r²SCAN predicts that the (101) surface of HoMgSn [I4/mmm] (ending in half a plane of Mg over Ho) has an E_vac − EF of 3.35 eV.
r2SCAN with HSE06 band edges predicts that Ba vacancy in Ba3ZnNb2O9 [P-3m1] (site 2d at 1/3 2/3 0.34) (remark: further charges may be stable) has a (3+/4+) charge transition level above the VBM of 0.34 eV, a (3+/4+) charge transition level below the CBM of 4.01 eV, a (2-/3+) charge transition level above the VBM of 0.93 eV and a (2-/3+) charge transition level below the CBM of 3.43 eV.
HSE gives a (11-3)-oriented Zn2TeS surface [Cm, #8] (terminated by Zn2TeS over Zn2TeS, from the bulk band edges) an EA of 3.63 eV.
HSE gives a Be_Al-Ge_Al pair in wurtzite AlN [P6_3mc, #186] an E_bind (Be_Al^{×} + Ge_Al^{•} -> (Be_Al–Ge_Al)^{•}, > 0 is attractive) of 0.09 eV, an E_bind (Be_Al′ + Ge_Al^{•} -> (Be_Al–Ge_Al)^{×}, > 0 is attractive) of 0.65 eV and an E_bind (Be_Al′ + Ge_Al′ -> (Be_Al–Ge_Al)′′, > 0 is attractive) of -0.21 eV.
r²SCAN predicts that the (10-10) surface of lithium palladium gallium fluoride (LiPdGaF6) [P-31c, #163] (terminated by LiF2 (out of LiGaF4) over GaF2 (out of LiGaF4) and Pd2F4) has a m_loc of the uppermost Pd sites of 1.40 μ_B.
r²SCAN predicts that the (101) surface of K2HgCl4·H2O [Pbam] (ending in K over KH) has a γ_surf of 0.15 J m⁻².
HSE gives V_Te in CaTe2O5 [P2_1/c, #14] (4e site (0.26, 0.68, 0.22)) a (0/+) charge transition level above the VBM of 1.18 eV, a (0/+) charge transition level below the CBM of 3.53 eV, a (-/0) charge transition level above the VBM of 2.31 eV and a (-/0) charge transition level below the CBM of 2.41 eV.
r²SCAN predicts that the (101) surface of hafnium nickel antimonide (Hf3Ni4Sb4) [I-42m, #121] (terminated by Sb over Ni) has an E_vac − EF of 4.47 eV.
r²SCAN predicts that the (110) surface of EuPdGa3 [Cmcm] (ending in Ga over 2 Ga) has an isotropic part of the surface stress tensor (positive for tension) of 1.0 N/m.
HSE gives Ca on Hf's site next to Ca on Hf's site in monoclinic HfO2 [P21/c] (remark: the host may rearrange around Ca_Hf–Ca_Hf(-1); the host may rearrange around Ca_Hf(0)) an E_bind (Ca_Hf′ + Ca_Hf^{×} -> (Ca_Hf–Ca_Hf)′, > 0 is attractive) of 1.13 eV.
HSE gives a C_O-F_i pair in α-quartz SiO2 [P3_221, #154] (remark: C_O–F_i(-3) can rearrange into a lower defect; C_O–F_i(-3) may not be converged; C_O–F_i can rearrange into a lower defect; F_i can rearrange into a lower defect) an E_bind (Fermi energy at the conduction band edge, > 0 is attractive) of -0.83 eV.
DD-RSH-CAM gives V_O in magnesium tin oxide (Mg6SnO8) [Fm-3m, #225] (24e site (0.24, 0, 0)) (remark: further charges may be stable; The perfect crystal gains by a distortion that a defect or a carrier set off in another calculation, so it is probably unstable at 0 K, and these numbers are for the undistorted form) a (+/2+) charge transition level above the VBM of 3.55 eV, a (+/2+) charge transition level below the CBM of 3.96 eV, a (0/+) charge transition level above the VBM of 4.16 eV and a (0/+) charge transition level below the CBM of 3.35 eV.